First-principles data

Be2Zn3S4Se (I-4m2) by DFT (r2SCAN) → calculated minimum direct energy gap 3.345 eV
MoIrPt$_8$ (P4/m, tetragonal) by DFT (PBEsol) → heat of formation -0.15 eV/atom
cesium hexafluorocobaltate(IV) (Cs$_2$CoF$_6$) (Fm$\bar{3}$m, cubic) by DFT (PBEsol) → DOS within ~0.4 eV of E$_F$ 0.480 states/eV per atom, spin polarization near E$_F$ -93.73 %, maximum site-projected spin moment 0.769 Bohr magnetons
Ni$_3$RhAl$_6$ (Amm2, orthorhombic) by DFT (PBEsol) → volume 12.8 Å3/atom
Mg$_4$ZnCdAs$_4$ (Cm, monoclinic) by DFT (r2SCAN) → hole effective mass (harmonic mean over directions) 0.387 m_0
Cs$_2$K$_2$Mg$_4$SbAs$_3$ (I4mm, tetragonal) by PET-OMat-S (machine-learned potential) (remark: without LO-TO splitting) → ω$_{max}$(Γ) 296 1/cm
rubidium lithium antimonide RbLi₂Sb (R3̄m) by hybrid DFT (HSE06) → volume 30.0 Å3/atom
Mg$_2$Nb$_2$IBr$_7$ (Cm, monoclinic) by r²SCAN+D3(BJ) → heat of formation -1.30 eV/atom
LuAl$_2$N$_3$ (Imm2, orthorhombic) by hybrid DFT (HSE06) → lowest Γ-point phonon frequency excluding acoustic modes (imaginary reported as negative) 161.5 1/cm
In$_2$NP (P3m1, trigonal) by BEEF-vdW → volume 21.2 Å3/atom
SrZn$_2$TeO$_6$ (R$\bar{3}$, rhombohedral) by MACE-MPA-0+D3(BJ) (machine-learned potential) → C$_{44}$ 32.97 GPa, ν$_H$ 0.320, longitudinal wave speed c$_L$ in a polycrystal 5.503 km s⁻¹, transverse acoustic velocity v$_T$ in polycrystalline form 2.831 km s⁻¹, θ$_D$ from elastic constants 391.8 K
Ca$_3$CuSn$_2$ (P4/mmm, tetragonal) by hybrid DFT (HSE06) → lowest Γ-point phonon frequency excluding acoustic modes (imaginary reported as negative) 54.90 1/cm
Sn$_2$Si$_2$CGe$_3$ (Amm2, orthorhombic), at 8 GPa by DFT (r2SCAN) → lowest Γ-point phonon frequency excluding acoustic modes (imaginary reported as negative) 38.41 1/cm
FeSi (P6/mmm) by TM (remark: doubtful) → spin polarization near E$_F$ -53.44 %
CrCo$_5$ (P4/mmm, tetragonal) by DFT (PBEsol) → volume 10.4 Å3/atom
scandium oxyfluoride (ScOF) (Pnma, orthorhombic) by B1WC → calculated electronic band gap 6.67 eV
ZnCdTe2 (P-4m2) by DFT (r2SCAN) → calculated density 5.655 g cm⁻³, avg. NN distance r$_{NN}$ 2.708 Å, average nearest-neighbor distance around Cd (CN = 4) 2.821 Å, average nearest-neighbor distance around Zn (CN = 4) 2.670 Å
Zr$_4$CuZn (P4/mmm, tetragonal) by hybrid DFT (HSE06) → volume 20.0 Å3/atom
KHCl$_2$ (R$\bar{3}$m, rhombohedral) by DFT (r2SCAN) → volume 30.7 Å3/atom
Sc$_2$AsN (P4/mmm, tetragonal) by PET-OMat-S (machine-learned potential) → heat of formation -1.13 eV/atom
Sr$_3$Si$_5$ (P$\bar{6}$2m, hexagonal) by PET-OMAD-S (machine-learned potential) → C$_{44}$ 37.47 GPa, ν$_H$ 0.206, longitudinal wave speed c$_L$ in a polycrystal 5.125 km s⁻¹, transverse acoustic velocity v$_T$ in polycrystalline form 3.117 km s⁻¹, θ$_D$ from elastic constants 353.4 K
RbLiMgCl$_4$ (I4mm, tetragonal) by PET-OMat-S (machine-learned potential) → lowest Γ-point phonon frequency excluding acoustic modes (imaginary reported as negative) -165.0 1/cm
Co$_3$Al$_2$Ge$_2$ (Immm, orthorhombic), -0.5% biaxial strain in the (100) plane by LAK → DOS within ~0.2 eV of E$_F$ 0.400 states/eV per atom
Cs$_2$Ba$_2$BiSb (P$\bar{4}$m2, tetragonal) by DFT (PBEsol) (remark: doubtful) → average ε$_∞$ 6.962, polarization-averaged long-wavelength refractive index 2.639
HfZrCSe (R3m, rhombohedral) by DFT (PBEsol) → volume 15.7 Å3/atom
Sc$_2$S$_2$Te (Immm, orthorhombic), +3% biaxial strain in the (100) plane by GW (G₀W₀@HSE06) → calculated electronic band gap 2.01 eV
Be$_2$Zn$_2$STe$_3$ (Pmm2, orthorhombic) by BLYP+D4 → heat of formation -0.63 eV/atom
ScHf3Zr2 (P-62m) by MS-B86bl → DOS within ~0.2 eV of E$_F$ 0.679 states/eV per atom
HfZr$_2$AlC$_4$ (Pmmm, orthorhombic) by PET-OMAD-S (machine-learned potential) → lowest Γ-point phonon frequency excluding acoustic modes (imaginary reported as negative) 131.9 1/cm
WMnRuAl (F$\bar{4}$3m, cubic) by SCAN → DOS within ~0.2 eV of E$_F$ 0.161 states/eV per atom, average band velocity magnitude at E$_F$ 3.285 10⁵ m/s
CsMg$_2$Cd$_2$P$_3$ (R$\bar{3}$m, rhombohedral) by DFT (PBEsol) → calculated electronic band gap 0.64 eV
TiV$_2$Ru (F$\bar{4}$3m, cubic) by AM05 → lowest Γ-point phonon frequency excluding acoustic modes (imaginary reported as negative) 224.6 1/cm